Calculated properties

At the PBEsol+D3 level, RbKGaF5 (Pmmm) shows a ΔHf of -2.8 eV atom⁻¹.